DFT results

Crystal; Space group; Case; Theory; Remark; Formation energy [eV per atom]; observed
CaHfV2O8; I-4m2; -; DFT (r2SCAN); -; -3.11; -
trigonal BiSb5Se9; P31m, no. 157; -; PET-MAD-S 1.6+D3(BJ) (machine-learned potential); -; -0.31; -
monoclinic Hg2Ge2PAs3; C2, no. 5; -; DFT-PBEsol; -; 0.03; -
MnCoPt2Pd2Ni10; I4/mmm; -; DFT (r2SCAN); -; -0.06; -
V3Al2C; P4132; -; MS-PBEl; -; -0.43; -
orthorhombic Sn4Cd5PbSe2Te8; Amm2, no. 38; -; mBEEF; doubtful: it includes the strain energy of another functional's geometry; -0.30; -
orthorhombic SrCaCo4B4; F222, no. 22; -; hybrid DFT (HSE06); doubtful: it includes the strain energy of another functional's geometry; -0.04; -
trigonal CdI2; P-3m1, no. 164; 2D sheet, number of layers: 1; r2SCAN+D3(BJ); -; -0.89; -
trigonal ZnNbF6; P312, no. 149; -; DFT-PBEsol; -; -2.66; -
vacancy-ordered double perovskite Cs2TeCl6; -; -; DFT-PBEsol; -; -1.41; -
rhombohedral Ag7Au2Cu6; R3, no. 146; -; PET-MAD-S 1.6 (machine-learned potential); -; 0.18; -
tetragonal W4Rh5Zn; P4/mmm, no. 123; -; PET-MAD-S 1.6 (machine-learned potential); -; -0.21; -
orthorhombic PbO; P212121, no. 19; -; DFT (r2SCAN); -; -1.18; PbO (litharge (red), P4/nmm): formation enthalpy -219 kJ/mol, or -1.135 eV/atom (298.15 K)
trigonal NaSrGaF6; P312, no. 149; -; hybrid DFT (HSE06); -; -3.28; -
rhombohedral SrMg2Rh; R3m, no. 160; -; DFT (r2SCAN); -; -0.23; -
MoWSi6C8; Amm2; -; DFT (LDA); doubtful: it includes the strain energy of another functional's geometry; 0.24; -
rhombohedral SrPtAl2; R-3m, no. 166; -; hybrid DFT (HSE06); doubtful: it includes the strain energy of another functional's geometry; -0.81; -
BaSn2O3; C2/c; -; r2SCAN+D3(BJ); -; -2.01; -
orthorhombic LaFe2PN; Cmcm, no. 63; -; DFT (r2SCAN); -; -0.69; -
RbAgH2Br4; I222; -; PET-MAD-S 1.6+D3(BJ) (machine-learned potential); -; -0.88; -
orthorhombic V5InBC; Imm2, no. 44; -; AM05; doubtful: it includes the strain energy of another functional's geometry; -0.25; -
orthorhombic Ta6WMo5; Immm, no. 71; -; DFT (r2SCAN); -; -0.18; -
orthorhombic Sr8MgIn2; Immm, no. 71; -; PET-OMat-S (machine-learned potential); -; -0.14; -
tetragonal BaRhIrSn2; P4/nmm, no. 129; -; DFT (LDA); doubtful: it includes the strain energy of another functional's geometry; -0.54; -